Calculations on Cu3SbS4 [P-43m] with optB88-vdW yield a lowest zone-center optical phonon frequency (negative if imaginary) of 67.00 cm^-1.